Simulation summary

## monoclinic ordered Zr0.2Ti0.8N (C2/m)
GGA-PBEsol results
ΔH_f: -1.89 eV per atom